DFT results

formula  system  theory  remark  result
bare 4H-SiC(11-20)  etch step PF3(g) → F (on 1 Si) + PF2 (on 1 C) (PF3 breaking its P-F bond), in-plane supercell area: 1.07 nm2  r2SCAN+rVV10  not checked against measurements; no saddle was found; the barrier from the intact adsorbed state is unknown  activation energy referenced to the starting configuration of the path 0.00 eV
Si(111), with one OH on each top Si atom  etch step (*Si)3Si(OH) + HF(g) + HF(g) → (*Si)3SiF + HF(g) + H2O(g) (HF replacing OH, with a second HF as the proton's relay), 1.15 nm² cell  HSE06-D3(BJ)//r2SCAN+rVV10  r2SCAN+rVV10 missed its lab check on barriers; a higher saddle may lie on the way  activation energy from the adsorbed state 1.15 eV; E_TS (relative to separated reactants) -0.37 eV; ΔE‡_rev (adsorbed products → TS) 1.19 eV; largest forward energy span between any two states of the reaction profile, including desorption 1.30 eV
Si0.5Ge0.5(100)-2×1 with one H saturating the dangling bond of each dimer atom  etch step Cl2(g) → Cl (on the site's neighbour Ge) + Cl (on the site's own Si), with the surface's Si-Ge parted (the first reaction of Cl2 near the Si-Si back bond of (*Ge)(*GeH)(*Si)SiH), at a site with one Si that starts bonded to H at 1.49, Si at 2.36, Ge at 2.40 and Ge at 2.45 Å, 1.22 nm² cell  rev-vdW-DF2//r2SCAN+rVV10  r2SCAN+rVV10 missed its lab check on barriers; another bond may react more easily; one random arrangement of the alloy  activation energy from the adsorbed state 0.18 eV; E_TS (relative to separated reactants) -0.13 eV; reverse barrier 2.93 eV; E_a,overall (largest value of later-state energy minus earlier-state energy) 0.18 eV
InP(110) clean surface  reaction H2S → SH* + H* (dissociative adsorption), 1.47 nm² simulation cell  HSE06-D3(BJ)//r2SCAN+rVV10  r2SCAN+rVV10 missed its lab check on barriers  activation energy from the adsorbed state 0.93 eV; TS energy vs. separated reactants -0.04 eV; reverse barrier 1.21 eV
bare Ta(110)  reaction C5H5* + H* → CpH (ligand's removal by adsorbed hydrogen; following CpH → C5H5* + H*), 1.23 nm² cell  RPBE//r2SCAN+rVV10  not checked against measurements  E_act 1.04 eV; ΔE‡_rev (adsorbed products) 0.15 eV; maximum uphill energy along the full pathway through desorption, from any state to any later one 2.53 eV
α-cristobalite SiO2(101) with 4.9 single silanols per nm²  reaction O-AlH2(NEtMe2)* + O3 → O-AlH(NEtMe2)(OOOH)* (oxidant's insertion; following O-H* + AlH3(NEtMe2) → O-AlH2(NEtMe2)* + H2; the grafted Al is bonded to one O of the surface), 1.63 nm² cell  r2SCAN+rVV10  not checked against measurements; no saddle was found; one determinant describes ozone poorly; the barrier from the intact adsorbed state is unknown  reaction barrier referenced to the starting point of the path 0.00 eV
hydroxylated (001) surface of anatase TiO2, bearing 4.7 terminal OH groups per square nanometre  reaction OH* + HCOOH → O2CH* + H2O (surface group's replacement), 1.28 nm² simulation cell  RPBE//r2SCAN+rVV10  not checked against measurements; a higher saddle may lie on the way; the saddle covers only a later part of the step  activation energy from the adsorbed state 0.73 eV; TS energy vs. separated reactants 0.40 eV; maximum uphill energy along the full pathway through desorption, from any state to any later one 0.87 eV
glassy GeSe  reaction Ge-Se + CH3OH → Ge-OCH3 + H-Se of one molecule with one Ge-Se bond, at the bond with the lowest TS energy found  PBE0-D3(BJ) on r2SCAN+rVV10 geometries  barely checked against measurements; a learned potential made the glass; probably about 0.2 eV too low, to judge by coupled cluster on molecules; a higher saddle may lie on the way  E_a (from the molecule's lowest state next to the bond) 1.32 eV
glassy HfSiO4  reaction Si-O + CH3OH → Si-OCH3 + H-O of one molecule with one Si-O bond, for cleavage of one 1.59 Å bond chosen for its low final-state energy, with attack on Si bound to 4 O and the leaving O bridging 1 Si and 1 Hf at 103°  PBE0-D3(BJ) on r2SCAN+rVV10 geometries  barely checked against measurements; a learned potential made the glass; other bonds change too; probably about 0.2 eV too low, to judge by coupled cluster on molecules; the search is unsure in glasses with a metal; includes the molecule's move from another atom, where it may react more easily; leaves out any barrier to the bond's final parting  E_a (from the molecule's lowest state next to the bond) 0.59 eV
amorphous Si2N2O with 1.7 NH2, 3.4 OH and 3.4 NH per nm²  etch step (*N)(*O)2SiF + HF(g) → (*N)(*O)SiF2 + *OH (HF breaking the Si-O back bond), at the Si that starts bonded to F at 1.59, O at 1.62, O at 1.62 and N at 1.70 Å, whose 1.62 Å bond breaks, 1.18 nm² cell  r2SCAN+rVV10  this method missed its lab check on barriers; a higher saddle may lie on the way; its edge-sharing tetrahedra may be unusually reactive; one patch of a glass that a learned potential made; one site of one small amorphous model; the surface is metastable, as it has a lower form  activation energy from the adsorbed state 1.10 eV; E_TS (relative to separated reactants) 0.27 eV; reverse barrier 0.73 eV
β-Si3N4(0001) with NH2 at 6.0 × 10¹⁴ cm⁻² and NH at 6.0 × 10¹⁴ cm⁻²  reaction N-H* + Ga(NMe2)3 → N-Ga(NMe2)2* + HNMe2 (first ligand exchange), computational cell spanning 1.50 nm^2  rev-vdW-DF2//r2SCAN+rVV10  r2SCAN+rVV10 missed its lab check on barriers  activation energy from the adsorbed state 0.54 eV; energy of the transition state with respect to the infinitely separated reactants -0.45 eV; ΔE‡_rev (adsorbed products → TS) 0.96 eV; maximum rise in energy from any state to a later one on the full reaction and desorption profile 1.05 eV
hydroxylated α-Al2O3(0001) with 15.3 bridging OH/nm²  reaction O-AlEt2* + H2O2 → O-AlEt(OEt)* + H2O (oxidant's insertion; following O-H* + AlEt3 → O-AlEt2* + C2H6; the grafted Al is bonded to one O and one OH of the surface), 1.37 nm² simulation cell  HSE06-D3(BJ)//r2SCAN+rVV10  not checked against measurements  activation energy from the adsorbed state 0.70 eV; TS energy vs. separated reactants -0.09 eV; ΔE‡_rev (adsorbed products) 4.82 eV; maximum uphill energy along the full pathway through desorption, from any state to any later one 0.70 eV
otherwise H-passivated Ge(110) surface  reaction CH3* + H* → CH4(g) (recombinative desorption) at two top atoms that face each other across a trough (Ge-CH3 and Ge-H), 1.36 nm² simulation cell  r2SCAN+rVV10  this method missed its lab check on barriers; a state with two lone dangling bonds may have a lower, spin-polarized form  reaction barrier referenced to the starting point of the path 2.13 eV; ΔE‡_rev (adsorbed products) 0.95 eV
(100) face of β-ZrF4  ligand transfer F* + SiCl4 → Cl* + SiFCl3, which hands Cl to a top Zr atom (originally bonded to 6 F; already with 2 Cl in place of as many F), in-plane supercell area: 1.54 nm2  rev-vdW-DF2//r2SCAN+rVV10  r2SCAN+rVV10 missed its lab check on barriers  activation energy from the adsorbed state 1.54 eV; E_TS relative to the separated reactants 1.13 eV; barrier for the reverse step, starting from the adsorbed products 0.72 eV
bare amorphous InGaZnO4  reaction SiCl4 → SiCl3* + Cl* (dissociative adsorption), 1.16 nm² cell  HSE06-D3(BJ)//r2SCAN+rVV10  r2SCAN+rVV10 missed its lab check on barriers; one patch of a glass that a learned potential made  activation energy from the adsorbed state 0.27 eV; energy of the transition state with respect to the infinitely separated reactants -0.89 eV; reverse barrier 2.15 eV; overall kinetic barrier (largest E_later − E_earlier over all pairs of states) 0.27 eV
hydroxylated monoclinic HfO2(-111), with 2.3 terminal OH and 2.3 bridging OH per nm²  reaction O-H* + SiH2Me2 → O-SiHMe2* + H2 (first ligand exchange), 1.31 nm² cell  HSE06-D3(BJ)//r2SCAN+rVV10  r2SCAN+rVV10 missed its lab check on barriers; a higher saddle may lie on the way; other bonds change too  activation energy from the adsorbed state 0.90 eV; energy of the transition state with respect to the infinitely separated reactants 0.05 eV; ΔE‡_rev (adsorbed products → TS) 0.82 eV; maximum rise in energy from any state to a later one on the full reaction and desorption profile 0.90 eV
(100) HfF4  ligand transfer F* + BCl3 → Cl* + BFCl2, which hands Cl to a top Hf atom (originally bonded to 6 F; already with 1 Cl in place of as many F), in-plane supercell area: 1.52 nm2  r2SCAN+rVV10  this method missed its lab check on barriers; no saddle was found  activation energy from the adsorbed state 0.55 eV
(01-12) InF3  ligand transfer F* + SiCl(CH3)3 → Cl* + SiF(CH3)3, which hands Cl to a top In atom (originally bonded to 6 F), in-plane supercell area: 1.17 nm2  HSE06-D3(BJ)//r2SCAN+rVV10  r2SCAN+rVV10 missed its lab check on barriers  activation energy from the adsorbed state 0.26 eV; E_TS relative to the separated reactants -0.18 eV; barrier for the reverse step, starting from the adsorbed products 1.13 eV
fluorinated wz-ZnO(10-10), 11.9 F nm⁻²  ligand transfer F* + CH3COCl → Cl* + CH3COF, which hands Cl to a top Zn atom (originally bonded to 4 F and 1 O), in-plane supercell area: 1.34 nm2  r2SCAN+rVV10  this method missed its lab check on barriers; a higher saddle may lie on the way; other bonds change too; the barrier may be largely the molecule's release from another site; the surface is metastable, as it has a lower form  activation energy from the adsorbed state 0.22 eV
hydrogenated amorphous silicon carbide (a-SiC:H, 42 at.% H, Si40C44H60 cell)  reaction Si-CH3 + HBr → Si-Br + CH4 of one molecule with one Si-CH3 bond, at the bond with the lowest TS energy found  rev-vdW-DF2 on r2SCAN+rVV10 geometries  barely checked against measurements; the glass is a bond-switching model; probably about 0.2 eV too low, to judge by coupled cluster on molecules; a higher saddle may lie on the way  E_a (from the molecule's lowest state next to the bond) 0.66 eV
bare monoclinic ZrO2(001)  etch step F2(g) → 2 F (each on 2 Zr), with the surface's Zr-O and O-O formed, and Zr-O parted (F2 breaking its F-F bond), 1.07 nm² cell  r2SCAN+rVV10  not checked against measurements; no saddle was found; the surface is metastable, as it has a lower form  activation energy referenced to the starting configuration of the path 0.00 eV
glassy Y2Si2O7  reaction Si-O + NH3 → Si-NH2 + H-O of one molecule with one Si-O bond, for cleavage of one typical Si–O bond of length 1.64 Å, Si center bound to 4 O, departing O bound to 1 Si and 2 Y, angles at O of 121° and 128° to the bond  r2SCAN+rVV10  barely checked against measurements; a learned potential made the glass; other bonds change too; probably about 0.2 eV too low, to judge by coupled cluster on molecules; the search is unsure in glasses with a metal; the highest of 4 saddles; the H passes by way of another atom; includes the molecule's move from another atom, where it may react more easily; a higher saddle may lie on the way  E_a (from the molecule's lowest state next to the bond) 2.36 eV
glassy Hf2Si2O5N2  reaction Hf-O + H2 → Hf-H + H-O of one molecule with one Hf-O bond, at the bond with the lowest TS energy found  PBE0-D3(BJ) on r2SCAN+rVV10 geometries  barely checked against measurements; a learned potential made the glass; probably about 0.2 eV too low, to judge by coupled cluster on molecules; the search is unsure in glasses with a metal; the attacked bond doesn't fully break; a higher saddle may lie on the way  E_a (from the molecule's lowest state next to the bond) 0.93 eV
bare Ni(111)  etch step CH3F(g) → CH3 (on 3 Ni) + F (on 3 Ni) (CH3F breaking its C-F bond), 0.83 nm² cell  rev-vdW-DF2//r2SCAN+rVV10  not checked against measurements  activation energy from the adsorbed state 1.19 eV; E_TS relative to the separated reactants 1.01 eV; reverse barrier 1.99 eV; overall barrier height, max(E_j − E_i) for state j after state i 1.19 eV
(100) LiF  ligand transfer F* + HBr → Br* + HF, which hands Br to a top Li atom (originally bonded to 5 F), in-plane supercell area: 1.18 nm2  HSE06-D3(BJ)//r2SCAN+rVV10  r2SCAN+rVV10 missed its lab check on barriers; a lower path may exist; the saddle may be that of another motion  activation energy from the adsorbed state 0.68 eV; E_TS relative to the separated reactants 0.29 eV; barrier for the reverse step, starting from the adsorbed products 0.60 eV
bare AlSb(110) surface  reaction PH3(g) → PH2* + H* (dissociative adsorption; PH2 goes to the Al atom and H to the Sb atom) at two bonded surface atoms (bare Al and bare Sb), 1.61 nm² simulation cell  RPBE//r2SCAN+rVV10  r2SCAN+rVV10 missed its lab check on barriers  activation energy from the adsorbed state 1.23 eV; TS energy vs. separated reactants 0.80 eV; reverse barrier 0.53 eV